First-principles data

HSE run on Zn2CdMg2PbSe6 (Cm, monoclinic) (remark: doubtful: the cell and its end members may not have kept one structure) finished: enthalpy of mixing ΔH_mix from the Cm end members PbCd3Zn2Se6 and PbMg3Zn2Se6 = -2.449 meV atom⁻¹